DFT results

β-dipotassium carbonate (C2/c) by DFT-r2SCAN → net moment 0.00 μB/atom